## interstitial Ag in Si-rich a-SiN:H (13 at.% H), charge state 0, averaged over the lowest-energy site in each cell
r²SCAN results
remark: this method missed its lab check; the glass is a bond-switching model; the guest binds to a flaw of the glass in some cells
shortest Ag–X distance (X = any atom): 2.08 Å